Calculated properties

* wurtzite aluminum nitride, iridium-on-aluminum substitution (Ir_Al), 0 charge state, spin-1, near-C_3v symmetry: PBEsol on HSE06 geometries integrated spin density summed over all Al sites 0.19 electrons, integrated spin density summed over all Ir sites 1.08 electrons, integrated spin density summed over all N sites 0.73 electrons
* α-alumina, lanthanum–oxygen defect pair (La_Al–Oᵢ), defect charge +1, electron spin 1/2, point symmetry ~C1: PBEsol on HSE06 geometries integrated spin density summed over all Al sites 0.01 electrons, integrated spin density summed over all La sites 0.00 electrons, integrated spin density summed over all O sites 0.99 electrons